DFT results

SiC in F-43m, slip by 1/2[1-10] on (111), in the shuffle set, with 10×10²⁰ free electrons per cm³
functional: r²SCAN
remark: not checked against measurements
unstable SFE with out-of-plane relaxation only: 4072 mJ/m²
u<sub>max</sub>/u<sub>slip</sub> on the γ-line, with relaxation only perpendicular to the slip plane: 0.5
peak restoring shear stress from the GSFE curve, normal-only relaxation: 42.02 GPa

Ti in P6<sub>3</sub>/mmc, glide on (11-22) with slip vector 1/3[-1-123]
functional: LDA on r2SCAN geometries
remark: not checked against measurements
γ<sub>us</sub> (normal and lateral relaxation): 803 mJ/m²

PtSi in Pnma, slip by [010] on (101), between atomic planes 1.53 Å apart, axes b < a < c
functional: LDA on r2SCAN geometries
remark: not checked against measurements
unstable SFE with out-of-plane relaxation only: 822 mJ/m²

zinc sulfide ZnS in F-43m, glide on (111) with slip vector 1/2[1-10], glide-type plane, not shuffle
functional: LDA on r2SCAN geometries
remark: not checked against measurements
γ<sub>us</sub> (normal and lateral relaxation): 885 mJ/m²

aluminum phosphide AlP in F-43m, glide on (111) with slip vector 1/2[1-10], glide-type plane, not shuffle
functional: LDA on r2SCAN geometries
remark: not checked against measurements
γ<sub>us</sub> (normal and lateral relaxation): 1463 mJ/m²

gallium nitride GaN in F-43m, glide on (111) with slip vector 1/2[1-10], glide-type plane, not shuffle
functional: PBEsol on r2SCAN geometries
remark: not checked against measurements
γ<sub>us</sub> (normal and lateral relaxation): 1775 mJ/m²

Au in Fm-3m, glide on (111) with slip vector 1/6[11-2], ε<sub>xx</sub> = ε<sub>yy</sub> = +2%, with x and y in the plane
functional: RPBE on r2SCAN geometries
remark: not checked against measurements
unstable SFE with out-of-plane relaxation only: 106 mJ/m²
GSFE at full slip (normal relaxation only): 53.9 mJ/m²

NiSi2 in Fm-3m, slip by [100] on (001), between atomic planes 1.31 Å apart, under 2% tensile biaxial strain in the plane
functional: PBEsol on r2SCAN geometries
remark: not checked against measurements
γ<sub>us</sub> (normal and lateral relaxation): 1367 mJ/m²

gallium phosphide GaP in P6<sub>3</sub>mc, glide on (0001) with slip vector 1/3[1-100], glide-type plane, not shuffle
functional: PBEsol on r2SCAN geometries
remark: not checked against measurements
unstable SFE with out-of-plane relaxation only: 1399 mJ/m²
GSFE at full slip (normal relaxation only): -24.0 mJ/m²

Cu-Al compound CuAl<sub>2</sub> in I4/mcm, glide on (121) with slip vector 1/2[1-11], cut between adjacent atomic planes with a spacing of 1.17 Å
functional: RPBE on r2SCAN geometries
remark: not checked against measurements
γ<sub>us</sub> (normal and lateral relaxation): 743 mJ/m²

WSi2 in I4/mmm, slip by 1/2[1-11] on (110), between atomic planes 2.26 Å apart, under 2% tensile biaxial strain in the plane
functional: LDA on r2SCAN geometries
remark: not checked against measurements
γ<sub>us</sub> (normal and lateral relaxation): 1974 mJ/m²

C in Fd-3m, glide on (111) with slip vector 1/6[11-2], glide-type plane, not shuffle
functional: LDA on r2SCAN geometries
remark: not checked against measurements
unstable SFE with out-of-plane relaxation only: 5782 mJ/m²
GSFE at full slip (normal relaxation only): 270 mJ/m²

CuBe in Pm-3m, slip by [001] on (110)
functional: RPBE on r2SCAN geometries
remark: not checked against measurements
unstable SFE with out-of-plane relaxation only: 1032 mJ/m²

Y in P6<sub>3</sub>/mmc, glide on (10-11) with slip vector 1/3[-12-10]
functional: PBEsol on r2SCAN geometries
remark: not checked against measurements
unstable SFE with out-of-plane relaxation only: 438 mJ/m²

titanium silicide TiSi in Pnma, slip along [010] on the (001) plane, glide-plane interlayer distance 1.28 Å, b the shortest and a the longest cell axis
functional: LDA on r2SCAN geometries
remark: not checked against measurements
unstable SFE with out-of-plane relaxation only: 3293 mJ/m²

Cu3Au in Pm-3m, slip by 1/2[110] on (001), between atomic planes 1.87 Å apart
functional: RPBE on r2SCAN geometries
remark: not checked against measurements
unstable SFE with out-of-plane relaxation only: 575 mJ/m²
GSFE at full slip (normal relaxation only): 23.2 mJ/m²

Os in P6<sub>3</sub>/mmc, glide on (0001) with slip vector 1/3[2-1-10]
functional: PBEsol on r2SCAN geometries
remark: not checked against measurements
γ<sub>us</sub> (normal and lateral relaxation): 1349 mJ/m²

hafnium nitride HfN in Fm-3m, glide on (111) with slip vector 1/6[-1-12]
functional: RPBE on r2SCAN geometries
remark: not checked against measurements
unstable SFE with out-of-plane relaxation only: 1313 mJ/m²
GSFE at full slip (normal relaxation only): 876 mJ/m²

cadmium sulfide CdS in P6<sub>3</sub>mc, glide on (11-22) with slip vector 1/3[-1-123], cut between adjacent atomic planes with a spacing of 1.34 Å
functional: PBEsol on r2SCAN geometries
remark: not checked against measurements
γ<sub>us</sub> (normal and lateral relaxation): 890 mJ/m²

RuAl in Pm-3m, slip by 1/2[1-11] on (110), under 2% compressive biaxial strain in the plane
functional: LDA on r2SCAN geometries
remark: not checked against measurements
γ<sub>us</sub> (normal and lateral relaxation): 1020 mJ/m²

indium phosphide InP in F-43m, glide on (111) with slip vector 1/2[1-10], shuffle set, n = 2×10²⁰ cm⁻³
functional: HSE06 on r2SCAN geometries
remark: not checked against measurements
γ<sub>us</sub> (normal and lateral relaxation): 911 mJ/m²

Ru in P6<sub>3</sub>/mmc, glide on (10-10) with slip vector 1/3[-12-10], 2% biaxial compressive strain in the plane
functional: RPBE on r2SCAN geometries
remark: not checked against measurements
unstable SFE with out-of-plane relaxation only: 959 mJ/m²

titanium silicide TiSi<sub>2</sub> in P6<sub>2</sub>22, glide on (0001) with slip vector 1/3[11-20], cut between adjacent atomic planes with a spacing of 2.19 Å
functional: LDA on r2SCAN geometries
remark: not checked against measurements
γ<sub>us</sub> (normal and lateral relaxation): 1307 mJ/m²

Hf in P6<sub>3</sub>/mmc, glide on (0001) with slip vector 1/3[2-1-10]
functional: r²SCAN
remark: not checked against measurements
unstable SFE with out-of-plane relaxation only: 637 mJ/m²
u<sub>max</sub>/u<sub>slip</sub> on the γ-line, with relaxation only perpendicular to the slip plane: 0.5
peak restoring shear stress from the GSFE curve, normal-only relaxation: 7.42 GPa

TiO2 in P42/mnm, slip by [110] on (001), between atomic planes 1.48 Å apart
functional: LDA on r2SCAN geometries
remark: not checked against measurements; a relaxation didn't converge; the crystal is soft or unstable, so it depends on the cell's height; the crystal came apart on this path, so it's no barrier to slip
unstable SFE with out-of-plane relaxation only: 3860 mJ/m²

AlSb in F-43m, slip by 1/6[11-2] on (111), in the glide set, with 10×10²⁰ free holes per cm³
functional: HSE06 on r2SCAN geometries
remark: not checked against measurements
unstable SFE with out-of-plane relaxation only: 815 mJ/m²
GSFE at full slip (normal relaxation only): 20.9 mJ/m²

Pt-Ti compound Pt<sub>3</sub>Ti in Pm-3m, glide on (111) with slip vector 1/2[1-10], cut between adjacent atomic planes with a spacing of 2.26 Å
functional: LDA on r2SCAN geometries
remark: not checked against measurements
γ<sub>us</sub> (normal and lateral relaxation): 746 mJ/m²

gallium arsenide GaAs in F-43m, glide on (111) with slip vector 1/2[1-10], shuffle set, n = 2×10²⁰ cm⁻³
functional: LDA on r2SCAN geometries
remark: not checked against measurements
γ<sub>us</sub> (normal and lateral relaxation): 1033 mJ/m²

copper germanide Cu<sub>3</sub>Ge in Pmmn, slip along [010] on the (001) plane, glide-plane interlayer distance 1.48 Å, b the shortest and a the longest cell axis
functional: PBEsol on r2SCAN geometries
remark: not checked against measurements; the true top may lie between two points
γ<sub>us</sub> (normal and lateral relaxation): 829 mJ/m²

Al in Fm-3m, glide on (111) with slip vector 1/6[11-2], ε<sub>xx</sub> = ε<sub>yy</sub> = +2%, with x and y in the plane
functional: RPBE on r2SCAN geometries
remark: not checked against measurements
unstable SFE with out-of-plane relaxation only: 160 mJ/m²
GSFE at full slip (normal relaxation only): 119 mJ/m²

CdSe in F-43m, slip by 1/6[11-2] on (111), in the glide set, beside an intrinsic fault, as in twinning
functional: HSE06 on r2SCAN geometries
remark: not checked against measurements
unstable stacking energy measured from the perfect lattice, with relaxation only perpendicular to the slip plane: 559 mJ/m²
total fault energy after complete slip with respect to the perfect lattice (normal relaxation only): 1.6 mJ/m²

Zn in P6<sub>3</sub>/mmc, glide on (0001) with slip vector 1/3[2-1-10]
functional: LDA on r2SCAN geometries
remark: not checked against measurements
γ<sub>us</sub> (normal and lateral relaxation): 160 mJ/m²